DFT results

* Au2 Sr1 Zn2 Zr1 in P-3m1, no. 164: HSE E_f -0.52 eV per atom
* Au1 H5 Li2 in I4mm, no. 107: TASK reciprocal of the direction-averaged inverse hole effective mass 0.508 m_0